Computed values

Compound & Space group & System & Theory & Remark & Result \\
\hline
hexagonal ThPtIn & P$\bar{6}$2m, #189 & hydrogen interstitial defect & DFT-r2SCAN & - & H–host binding energy for a single guest atom 0.15 eV; effective volume of one added hydrogen atom 4.6 Å^3; ΔM$_{tot}$ of the cell on adding one H atom 0.00 μ_B \\
tetragonal LaPd & I4$_{1}$/amd, #141 & hydrogen interstitial defect & DFT-r2SCAN & - & H–host binding energy for a single guest atom 0.66 eV; effective volume of one added hydrogen atom 1.2 Å^3; ΔM$_{tot}$ of the cell on adding one H atom 0.00 μ_B \\
rhombohedral calcium orthoborate (Ca$_{3}$(BO$_{3}$)$_{2}$) & R$\bar{3}$c, #167 & hydrogen interstitial defect & DFT-r2SCAN & - & H–host binding energy for a single guest atom -2.56 eV; effective volume of one added hydrogen atom 5.9 Å^3; ΔM$_{tot}$ of the cell on adding one H atom 1 μ_B \\
ZrTa2B6 & P6/mmm & interstitial H & DFT-r2SCAN & - & H–host binding energy for a single guest atom -2.32 eV; effective volume of one added hydrogen atom 2.9 Å^3; ΔM$_{tot}$ of the cell on adding one H atom 0.00 μ_B \\
tetragonal Hf$_{2}$CoGa$_{8}$ & P4/mmm, #123 & hydrogen interstitial defect & DFT-r2SCAN & - & H–host binding energy for a single guest atom -0.89 eV; effective volume of one added hydrogen atom 2.7 Å^3; ΔM$_{tot}$ of the cell on adding one H atom 0.00 μ_B \\
Lu5Pt2In & I4/mcm & interstitial H & DFT-r2SCAN & - & H–host binding energy for a single guest atom 1.19 eV; effective volume of one added hydrogen atom -0.7 Å^3; ΔM$_{tot}$ of the cell on adding one H atom -0.62 μ_B \\
tetragonal CaYPd$_{6}$ & P4/mmm, #123 & hydrogen interstitial defect & DFT-r2SCAN & - & H–host binding energy for a single guest atom 0.48 eV; effective volume of one added hydrogen atom 2.7 Å^3; ΔM$_{tot}$ of the cell on adding one H atom 0.00 μ_B \\
orthorhombic TbSc$_{2}$Ni$_{3}$Sb$_{3}$ & Imm2, #44 & hydrogen interstitial defect & DFT-r2SCAN & 4f moments left out & H–host binding energy for a single guest atom -0.89 eV; effective volume of one added hydrogen atom 6.6 Å^3; ΔM$_{tot}$ of the cell on adding one H atom 0.00 μ_B \\
CuAlTe2 & P-4m2 & interstitial H & DFT-r2SCAN & - & H–host binding energy for a single guest atom -1.29 eV; effective volume of one added hydrogen atom -1.3 Å^3; ΔM$_{tot}$ of the cell on adding one H atom 0.00 μ_B \\
tetragonal PrMg$_{12}$ & I4/mmm, #139 & hydrogen interstitial defect & DFT-r2SCAN & 4f moments left out & H–host binding energy for a single guest atom 0.09 eV; effective volume of one added hydrogen atom 1.5 Å^3; ΔM$_{tot}$ of the cell on adding one H atom 0.00 μ_B \\
monoclinic Ir$_{2}$Ga$_{9}$ & Pc, #7 & hydrogen interstitial defect & DFT-r2SCAN & - & H–host binding energy for a single guest atom -0.28 eV; effective volume of one added hydrogen atom 3.2 Å^3; ΔM$_{tot}$ of the cell on adding one H atom 0.00 μ_B \\
rhombohedral Ca$_{3}$Pr$_{3}$Mg$_{4}$Pd$_{12}$ & R3m, #160 & hydrogen interstitial defect & DFT-r2SCAN & 4f moments left out & H–host binding energy for a single guest atom 0.56 eV; effective volume of one added hydrogen atom -0.8 Å^3; ΔM$_{tot}$ of the cell on adding one H atom 0.00 μ_B \\
tetragonal ZrPd & P4/nmm, #129 & hydrogen interstitial defect & DFT-r2SCAN & - & H–host binding energy for a single guest atom 1.03 eV; effective volume of one added hydrogen atom 2.2 Å^3; ΔM$_{tot}$ of the cell on adding one H atom 0.00 μ_B \\
tetragonal Tb$_{5}$Ni$_{2}$In & I4/mcm, #140 & hydrogen interstitial defect & DFT-r2SCAN & - & H–host binding energy for a single guest atom 1.20 eV; effective volume of one added hydrogen atom 0.7 Å^3 \\
monoclinic Pd$_{9}$B & Cm, #8 & hydrogen interstitial defect & DFT-r2SCAN & - & H–host binding energy for a single guest atom 0.28 eV; effective volume of one added hydrogen atom 2.8 Å^3; ΔM$_{tot}$ of the cell on adding one H atom -0.62 μ_B \\
tetragonal DyFeNiSi$_{2}$ & I$\bar{4}$m2, #119 & hydrogen interstitial defect & DFT-r2SCAN & 4f moments left out & H–host binding energy for a single guest atom -0.11 eV; effective volume of one added hydrogen atom 1.6 Å^3; ΔM$_{tot}$ of the cell on adding one H atom 0.11 μ_B \\